Compound	Symmetry	System	Theory	Remark	Calculated band gap [eV]
CsRbK2Lu4P4O2	Amm2	-	HSE06 hybrid DFT	-	1.0
ytterbium dibromide (YbBr2)	Pnnm, No. 58	(010) surface, 10.2 Å film	TASK	4f levels left out	6.9
IrGe4(001)	Ccce, No. 68	8.5 Å film	HSEsol	-	0.0
CuPSe	Pnma	(001) surface, 10.7 Å film	DFT (PBEsol)	-	0.0
InBiTe(010)	Pnma, No. 62	6.7 Å film	HSE06 hybrid DFT	-	0.8
TaNb2Ge2	P4/mbm	(100) surface, 10.2 Å film	DFT (PBEsol)	-	0.0
Pd2Au6Al	-	(100) slab, about 14 Å thick (on the ordered crystal's own axes), with Pt for the outermost Au	HSE06 hybrid DFT	-	0.0
NbCu2	I4/mmm	(110) surface, 9.6 Å film	HSE12s	-	0.0
VCu2	-	(101) film, about 10 Å thick ({331} on the underlying cubic axes)	DFT (PBEsol)	-	0.0
ordered ZnSe0.5Te0.125S0.375	R3m, No. 160	-	AM05	-	1.2
MgRhZn	Pm, No. 6	-	DFT-LDA	-	0.0
BaAgSb(100)	I41md, No. 109	4.7 Å film	HSE06 hybrid DFT	-	1.1
InAlGa4PAs5	Cm, No. 8	-	PBE0@PBE	-	1.9
rhenium ditelluride (ReTe2)	Pa-3, No. 205	(001) surface, 6.5 Å film	DFT (PBEsol)	-	0.0
ZrMoN(100)	P4/nmm, No. 129	11.2 Å film	HSE06 hybrid DFT	-	0.0
MnFeCo2Ni6	P21/m	-	HSE06 hybrid DFT	-	0.0